With DFT-r2SCAN, we obtain for GaAsS4 (space group I-4) a static dielectric constant of 8.2.
Calculations on Ge2Al3GaO8 (space group P1) with DFT-r2SCAN yield a static dielectric constant of 7.8.
Calculations on HfTi2SiC4 (space group P3m1) (+1.6% (0001) biaxial strain, out-of-plane dimension fixed) with DFT-r2SCAN (remark: doubtful) yield a static dielectric constant of 22.7.
Calculations on ordered Ga2Te2.5S0.5 (space group Cm) with DFT-r2SCAN yield a static dielectric constant of 9.3.
With DFT-PBEsol, we obtain for half-Heusler HfPtPb (space group F-43m) (remark: doubtful) a static dielectric constant of 23.6.
Calculations on LaInSe2 (space group Pmn2_1) with DFT-PBEsol (remark: doubtful) yield a static dielectric constant of 28.0.
With DFT-r2SCAN, we obtain for MgCdZn3S5 (space group R3m) a static dielectric constant of 8.3.
Calculations on NaLi2BiI6 (space group R3) with DFT-PBEsol yield a static dielectric constant of 12.3.